compound  space group  system  method  result
InGaAlN₃  P3m1  Ge on the Al site, 1 out of 4  GGA-PBEsol  lattice parameter a 3.275 Å; unit-cell parameter c 8.111 Å; ⟨d⟩ from the doped site to its 4 NNs 1.955 Å; change in cell volume per atom 1.504 %
NaBiF2Cl2  P4mm  S substituting for Cl (next to 4 Bi, 4 Cl, 4 F and 1 Na), 1 in 8  GGA-PBE  lattice parameter a 3.999 Å; unit-cell parameter c 6.892 Å; ⟨d⟩ from the doped site to its 13 NNs 3.118 Å; change in cell volume per atom 0.206 %
Cu2SnBi  P-6m2  -  GGA-PBEsol  lattice parameter a 4.234 Å; unit-cell parameter c 5.062 Å; mass per unit volume 9.607 g/cm3; mean NN distance 2.609 Å; shortest interatomic distance d_min 2.465 Å
LaSi₂NbO₈  I4̄m2  -  GGA-PBEsol  lattice parameter a 6.889 Å; unit-cell parameter c 5.991 Å; mass per unit volume 4.858 g/cm3; mean NN distance 1.751 Å; shortest interatomic distance d_min 1.642 Å
indium (In)  -  thin film exposing the (0001) face, thickness t ≈ 8 Å  GGA-PBEsol  lattice parameter a 3.302 Å; mean NN distance 3.272 Å; thickness d from the bottommost to the topmost atom 5.319 Å
niobium digermanide (NbGe₂)  P3₂12  -  GGA-PBE  lattice parameter a 5.000 Å; unit-cell parameter c 6.815 Å
ordered Ga₀.₅Al₀.₅As  Cm  Si on the As site (site 4 of 4), at -0.8% equibiaxial strain parallel to the (100) plane ({0001} in the hexagonal setting), 1 of every 16 replaced  GGA-PBEsol  lattice parameter a 14.97 Å; lattice parameter b 3.983 Å; unit-cell parameter c 6.884 Å; ⟨d⟩ from the doped site to its 4 NNs 2.416 Å; change in cell volume per atom 0.348 %
ordered Cd₀.₇₅Zn₀.₂₅S  P3m1  Ga on the Zn site, ε_biaxial = -2.4%, strain plane (0001) in the ordered-cell basis, doping level 1/4  LDA  lattice parameter a 3.874 Å; unit-cell parameter c 13.60 Å; ⟨d⟩ from the doped site to its 4 NNs 2.365 Å; change in cell volume per atom 0.802 %